First-principles data

We ran r2SCAN ΔSCF on HSE06 geometries on a Si atom (bonded to 1 H at 1.46 Å, 1 O at 1.66 Å and 2 Si at 2.37 to 2.38 Å; bonded to the added H; 2.6 Å into the Si from the interface) at a regular Si-Si bond with added H and Cl (charge 0; 1.0 Å into the Si from the interface) in a stack of SiO₂/Si(001) (model 2) (remark: atoms' shifts narrowly missed their lab check; one small model of the interface; the frozen core made Si's shifts 12% too large in test molecules) and found that its Si 2p XPS chemical shift from the mean binding energy inside the defect-free silicon is 1.05 eV.
We ran HSE06 ΔSCF on a Si atom (bonded to 4 O at 1.56 to 1.76 Å; 0.0 Å from the defect's centre; 4.3 Å into the amorphous SiO2 from the interface at the Si face (0001) of 4H-SiC) at a Si dangling bond (backed by three O) (charge +1; 4.3 Å into the amorphous SiO2 from the interface at the Si face (0001) of 4H-SiC) in a stack of SiO₂ on the basal planes of 4H-SiC (remark: atoms' shifts narrowly missed their lab check; one small model of the interface; the frozen core made Si's shifts 12% too large in test molecules; includes this model's interface dipole) and found that its ΔBE(Si 2p) vs. the interior average of defect-free 4H-SiC is 4.19 eV.